Formula & System & Method & Remark & Result \\
\hline
the reaction Si2H6* → SiH3SiH2* + H* on Ru(0001) precovered with 1.9 acac per nm² & 1.59 nm² cell, acac: acetylacetonate & RPBE//rev-vdW-DF2 & an adsorbate has partly split; it may split as it lands & activation barrier from the adsorbed reactant 0.03 eV \\
splitting of chemisorbed Ir(CO) into a iridium adatom and adsorbed CO on Ir(211) & - & r²SCAN+rVV10//rev-vdW-DF2 & the same calculation in rev-vdW-DF2 missed its lab check & activation barrier from the adsorbed reactant 0.46 eV \\
HF(ads) → F(ads) + H(ads) on Mo(321) with 10.8 F atoms per nm² preadsorbed & 1.11 nm² cell & rev-vdW-DF2 & this method missed its lab check on clean surfaces' barriers; the barrier may be too high, as the path starts above the reactants' lowest state & activation barrier from the adsorbed reactant 0.65 eV; reverse activation barrier from the separately adsorbed products 1.38 eV; energy of the transition state relative to the gas-phase reactant 0.41 eV \\
surface reaction CH₃N(CH₃)CH₂CN(CH₃)CH₃_ads → CH₃N(CH₃)CCH₂_ads + N(CH₃)₂_ads at the Al/Ni-terminated (110) surface of NiAl & - & optB88-vdW//rev-vdW-DF2 & the same calculation in rev-vdW-DF2 missed its lab check & activation barrier from the adsorbed reactant 0.56 eV \\
the reaction Rh(CH2CHCH2)2(CH2CHCH)* → Rh(CH2CHCH2)2* + CH2CHCH* on Rh(211) & - & r²SCAN+rVV10//rev-vdW-DF2 & the same calculation in rev-vdW-DF2 missed its lab check; the saddle is mainly another motion than the bond's breaking; the slab's lower magnetic state isn't used & activation barrier from the adsorbed reactant 0.17 eV \\
the reaction HiPr-amd* → iPr-amd* + H* on Ni/Si-terminated NiSi(111) & HiPr-amd: N,N'-diisopropylacetamidine, iPr-amd: N,N'-diisopropylacetamidinate & r²SCAN+rVV10//rev-vdW-DF2 & the same calculation in rev-vdW-DF2 missed its lab check & activation barrier from the adsorbed reactant 0.64 eV; energy of the transition state relative to the gas-phase reactant -2.03 eV \\
dissociation of adsorbed CHOH into adsorbed COH and an adsorbed H atom on Si-terminated MnP-type RhSi(011) (axes b < a < c) & - & r²SCAN+rVV10//rev-vdW-DF2 & the same calculation in rev-vdW-DF2 missed its lab check & activation barrier from the adsorbed reactant 1.44 eV \\
reaction Ti(CH3CH(CH3)O)3(CH3C(CH3)O)* → Ti(CH3CH(CH3)O)3* + CH3C(CH3)O* on Si-terminated C49-TiSi2(021) (axes a < c < b) & - & rev-vdW-DF2 & this method missed its lab check; the barrier may be too low, as DFT didn't follow the whole path & activation barrier from the adsorbed reactant 1.34 eV \\
decomposition of adsorbed Mo(CH₃C(CH₂)(CH₃)N) to an adsorbed Mo atom and adsorbed CH₃C(CH₂)(CH₃)N on the Si-terminated (110) surface of Mo₅Si₃ & - & RPBE//rev-vdW-DF2 & - & activation barrier from the adsorbed reactant 0.96 eV \\
the reaction SiOCH3* → CH3O* + Si* on Si-terminated HfSi(210) (axes b < c < a) & - & rev-vdW-DF2 & this method missed its lab check & activation barrier from the adsorbed reactant 0.44 eV \\
the reaction AlH(iPr-amd)* → Al(iPr-amd)* + H* on Cu(111) & iPr-amd: N,N'-diisopropylacetamidinate & r²SCAN+rVV10//rev-vdW-DF2 & the same calculation in rev-vdW-DF2 missed its lab check & activation barrier from the adsorbed reactant 0.09 eV \\
bond cleavage in CH₃Br* yielding CH₃* + Br* on ε-TaN(101̄1) terminated by N atoms & - & optB88-vdW//rev-vdW-DF2 & the same calculation in rev-vdW-DF2 missed its lab check & activation barrier from the adsorbed reactant 0.19 eV; energy of the transition state relative to the gas-phase reactant -1.14 eV \\
elementary step *Al(N(CH₃)₂)Br → *Al(N(CH₃)₂) + *Br on the Al termination of Al₃Ti(110) & - & optB88-vdW//rev-vdW-DF2 & the same calculation in rev-vdW-DF2 missed its lab check; the top lies below the separated reactants or products & activation barrier from the adsorbed reactant 0.77 eV \\
the reaction CH3CH2CH2CH* → CH3CH2CH2C* + H* on N/Ti-terminated TiN(100) & - & r²SCAN+rVV10//rev-vdW-DF2 & the same calculation in rev-vdW-DF2 missed its lab check & activation barrier from the adsorbed reactant 1.16 eV \\
elementary step *Al(acac)Cl → *AlCl + *acac over Al/Ir-terminated IrAl(110) & acac: acetylacetonate & optB88-vdW//rev-vdW-DF2 & the same calculation in rev-vdW-DF2 missed its lab check; DFT didn't follow the whole path & activation barrier from the adsorbed reactant 1.46 eV \\
the reaction Ti(N(CH3)2)2Cl2* → Ti(N(CH3)2)Cl2* + N(CH3)2* on Al-terminated γ-TiAl(110) & - & RPBE//rev-vdW-DF2 & - & activation barrier from the adsorbed reactant 0.57 eV; energy of the transition state relative to the gas-phase reactant 0.13 eV \\
H atom transfer from adsorbed PH₂ to the Si-terminated NiSi₂(111) surface, leaving PH* & - & optB88-vdW//rev-vdW-DF2 & the same calculation in rev-vdW-DF2 missed its lab check & activation barrier from the adsorbed reactant 0.86 eV \\
the reaction cyclo[CH2CH2CH2CHCH]* → cyclo[CH2CH2CHCHCH]* + H* on Al-terminated RuAl(100) & - & RPBE//rev-vdW-DF2 & - & activation barrier from the adsorbed reactant 0.96 eV; energy of the transition state relative to the gas-phase reactant 0.75 eV \\